First-principles data

Calculations on Y3Ag3TeS8 (R-3m) with r²SCAN yield a mean atoms-in-molecules (AIM) charge on Ag of 0.51 e, a mean atoms-in-molecules (AIM) charge on Y of 2.02 e, a mean atoms-in-molecules (AIM) charge on Te of 1.31 e and a mean atoms-in-molecules (AIM) charge on S of -1.11 e.
Calculations on BaNb2O3(PO4)2 (R-3m) with r²SCAN yield a shear modulus of elasticity of 52.7 GPa, a Young's modulus of elasticity of 131 GPa, a Poisson's ratio ν of 0.25, a theoretical density of 3.95 g/cm³, a modulus of hydrostatic compression of 79.4 GPa and a universal anisotropy index A^U of 0.80.
Calculations on C4H20N18O2 (P-1) with r2SCAN+rVV10 yield a me* (DOS) of 6.3 mₑ, a Nc at 300 K of 4e+20 per cm³, an energy difference between the first and second conduction bands of 0.34 eV, a mh* of 5.5 mₑ, a hole DOS effective mass of 5.4 mₑ and a valence-band effective DOS at 300 K of 3.1e+20 per cm³.
With r²SCAN, we obtain for MgAu6Zn12 (R-3) an ε′(633 nm) of -17 and an ε2 at 633 nm of 32.
With r2SCAN+rVV10 shifted to the HSE06 gap, we obtain for Cs2Cu2CdBr6 (C2/m) a long-wavelength refractive index of 1.97, an electronic contribution to the dielectric constant of 3.89, a real refractive index (589 nm) of 2.17, a long-wavelength Δn of 0.085, a birefringence at 589 nm of 0.206 and a threshold energy for direct absorption of 1 per micrometer of 2.00 eV.
Calculations on Y2Pd2In (Cmmm) with r²SCAN yield an occupation n_4d per Y atom of 1.9, an occupied Y 4d band centre relative to EF of -2.39 eV, an occupation n_4d per Pd atom of 9.3, an occupied Pd 4d band centre relative to EF of -3.42 eV, an occupation n_5s per In atom of 1.2 and an occupied In 5s band centre relative to EF of -5.69 eV.
Calculations on Hf5ZrCo6 (Immm) with r²SCAN yield a volume magnetization μ0M of 0.35 T and a spin polarization at EF of 58 %.
With HSE06, we obtain for RaSiN2 (Cmce) a calculated smallest direct gap of 3.91 eV, a calculated fundamental gap including spin–orbit effects of 3.82 eV and a calculated SOC-corrected minimum direct gap of 3.92 eV.
Calculations on Hf2Zr2Ni2In5 (P2/m) with r²SCAN yield an electric field gradient Vzz at Hf of -10.9 ×10²¹ V/m², an electric field gradient asymmetry η at the hafnium nucleus of 0.77, a Hf quadrupolar coupling magnitude of 889 MHz, a maximum hafnium nuclear quadrupole resonance (NQR) frequency of 178 MHz, an electric field gradient Vzz at Zr of 5.74 ×10²¹ V/m² and an electric field gradient asymmetry η at the zirconium nucleus of 0.89.
With r²SCAN, we obtain for CaIr2Ga3 (Cmcm) a nearest-neighbour Ir–Ga distance of 2.47 Å and a nearest-neighbour Ca–Ga distance of 3.06 Å.
With r2SCAN+rVV10, we obtain for C38H36 (P-1) an energy separation ΔE to the next valence band of 1.08 eV.
With r²SCAN, we obtain for LiPdRhO4 (Imma) an average volume of lithium atoms by Bader partitioning of 3.4 Å3, an average volume of palladium atoms by Bader partitioning of 11.1 Å3, an average volume of rhodium atoms by Bader partitioning of 11.8 Å3 and an average volume of oxygen atoms by Bader partitioning of 12.8 Å3.